- native tungsten oxide, modeled as amorphous WO3 with 4.1 OH groups per nm², relative to amorphous SiO2 with 4.1 OH groups per nm², initial uptake of (1-ethyl-1,4-cyclohexadiene)(ethylbenzene)ruthenium with no inhibitor, precursor partial pressure 10 Pa: transition-state theory on optB88-vdW//r2SCAN+rVV10 (no better than guessing on published processes) (remark: r2SCAN+rVV10 missed its lab check on sticking probabilities; first steps on ideal surfaces, not a film's selectivity; one patch of a glass that a learned potential made; the limits are for a further step that takes 1 s or no time; the reference surface relaxed to a lower form; the slab has a lower form; this approach missed its lab check on selectivity; uptake on SiO2 is rough; uptake on oxidised W is rough) lower limit of the base-10 logarithm of the rate of uptake on oxidised W relative to that on SiO2 at 150 °C -0.3, lower limit of the base-10 logarithm of the rate of uptake on oxidised W relative to that on SiO2 at 250 °C -2.0, lower limit of the base-10 logarithm of the rate of uptake on oxidised W relative to that on SiO2 at 350 °C -2.5, upper limit of log10 of the uptake rate on oxidised W over that on SiO2 at 150 °C 0.9, upper limit of log10 of the uptake rate on oxidised W over that on SiO2 at 250 °C 4.1, upper limit of log10 of the uptake rate on oxidised W over that on SiO2 at 350 °C 4.7